formula; symmetry; case; theory; remark; result
bixbyite In2O3; -; H(i) center, in the lowest-energy configuration along its migration path; DFT-PBEsol; not checked against measurements; "lowest principal value of the force dipole tensor at defect charge q = +1, Fermi level at the top of the valence band (positive when it dilates the crystal) 2.7 eV; middle principal elastic dipole moment at charge +1, Fermi level at VBM (sign convention: positive expands the crystal) 3.3 eV; largest elastic dipole eigenvalue at charge +1, Fermi energy at the valence-band maximum (positive if the lattice expands) 5.4 eV"
β-Ga2O3; C2/m; O(i)-Si(Ga) associate, lowest-energy structure taken separately for each charge; DFT-r2SCAN; not checked against measurements; "lowest principal value of the force dipole tensor at defect charge q = -1, Fermi level at the top of the valence band (positive when it dilates the crystal) 3.8 eV; middle principal elastic dipole moment at charge -1, Fermi level at VBM (sign convention: positive expands the crystal) 8.8 eV; largest elastic dipole eigenvalue at charge -1, Fermi energy at the valence-band maximum (positive if the lattice expands) 9.8 eV"
c-Si; -; V(Si)-N(Si) associate, in the lowest-energy configuration along its migration path; DFT-HSE06; the same calculation in r2SCAN missed its lab check; "lowest principal value of the force dipole tensor at defect charge q = -1, Fermi level at the top of the valence band (positive when it dilates the crystal) -26.8 eV; middle principal elastic dipole moment at charge -1, Fermi level at VBM (sign convention: positive expands the crystal) -26.8 eV; largest elastic dipole eigenvalue at charge -1, Fermi energy at the valence-band maximum (positive if the lattice expands) -6.1 eV"
beta-Si3N4; P63/m; Zr(i) center, in the lowest-energy configuration along its migration path; DFT-PBEsol; "the supercell may bias an open shell's anisotropy; not checked against measurements"; "lowest principal value of the force dipole tensor at defect charge q = +2, Fermi level at the top of the valence band (positive when it dilates the crystal) 4.7 eV; middle principal elastic dipole moment at charge +2, Fermi level at VBM (sign convention: positive expands the crystal) 8.3 eV; largest elastic dipole eigenvalue at charge +2, Fermi energy at the valence-band maximum (positive if the lattice expands) 8.3 eV"
zinc-blende GaP; F-43m; N on P's site next to a vacancy of P, in its lowest form at each charge; DFT-HSE06; not checked against measurements; "lowest principal value of the force dipole tensor at defect charge q = +3, Fermi level at the top of the valence band (positive when it dilates the crystal) -2.7 eV; middle principal elastic dipole moment at charge +3, Fermi level at VBM (sign convention: positive expands the crystal) -1.5 eV; largest elastic dipole eigenvalue at charge +3, Fermi energy at the valence-band maximum (positive if the lattice expands) 3.3 eV"
4H-SiC; -; Mn(Si) center, lowest-energy structure taken separately for each charge; DD-r²SCAN; not checked against measurements; "lowest principal value of the force dipole tensor at defect charge q = -1, Fermi level at the top of the valence band (positive when it dilates the crystal) 4.4 eV; middle principal elastic dipole moment at charge -1, Fermi level at VBM (sign convention: positive expands the crystal) 9.6 eV; largest elastic dipole eigenvalue at charge -1, Fermi energy at the valence-band maximum (positive if the lattice expands) 9.6 eV"
InGaZnO4; P2/m; S on O's site, with its cations ordered, in its lowest form at each charge; DFT-HSE06; not checked against measurements; "minimum principal component of the elastic dipole tensor for q = 0 (positive = expansive) 12.0 eV; middle principal value of the elastic dipole tensor Pij at q = 0 (positive = expands the crystal) 12.5 eV; largest principal value of the elastic dipole tensor in charge state 0 (positive for lattice expansion) 18.3 eV"
α-Al2O3; -; V(O)-Cl(O) associate, lowest-energy structure taken separately for each charge; DFT-HSE06; "the supercell may bias an open shell's anisotropy; not checked against measurements"; "minimum principal component of the elastic dipole tensor for q = 0 (positive = expansive) 16.3 eV; middle principal value of the elastic dipole tensor Pij at q = 0 (positive = expands the crystal) 24.3 eV; largest principal value of the elastic dipole tensor in charge state 0 (positive for lattice expansion) 26.2 eV"
hexagonal GaN; -; V(Ga)-As(N) associate, lowest-energy structure taken separately for each charge; DFT-r2SCAN; not checked against measurements; "lowest principal value of the force dipole tensor at defect charge q = -3, Fermi level at the top of the valence band (positive when it dilates the crystal) 11.1 eV; middle principal elastic dipole moment at charge -3, Fermi level at VBM (sign convention: positive expands the crystal) 14.8 eV; largest elastic dipole eigenvalue at charge -3, Fermi energy at the valence-band maximum (positive if the lattice expands) 23.9 eV"
wurtzite AlN; -; Zn(Al)-O(N) associate, lowest-energy structure taken separately for each charge; DFT-r2SCAN; not checked against measurements; "minimum principal component of the elastic dipole tensor for q = 0 (positive = expansive) 2.9 eV; middle principal value of the elastic dipole tensor Pij at q = 0 (positive = expands the crystal) 3.2 eV; largest principal value of the elastic dipole tensor in charge state 0 (positive for lattice expansion) 4.0 eV"
HfZrO4; Pc; S on O's site, an ordered alloy, in its lowest form at each charge; DD-r²SCAN; not checked against measurements; "minimum principal component of the elastic dipole tensor for q = 0 (positive = expansive) 1.9 eV; middle principal value of the elastic dipole tensor Pij at q = 0 (positive = expands the crystal) 14.6 eV; largest principal value of the elastic dipole tensor in charge state 0 (positive for lattice expansion) 23.2 eV"
cubic Y2O3; Ia-3; Ni on Y's site, in its lowest form at each charge; DFT-r2SCAN; not checked against measurements; "lowest principal value of the force dipole tensor at defect charge q = +1, Fermi level at the top of the valence band (positive when it dilates the crystal) -18.4 eV; middle principal elastic dipole moment at charge +1, Fermi level at VBM (sign convention: positive expands the crystal) -18.4 eV; largest elastic dipole eigenvalue at charge +1, Fermi energy at the valence-band maximum (positive if the lattice expands) -15.4 eV"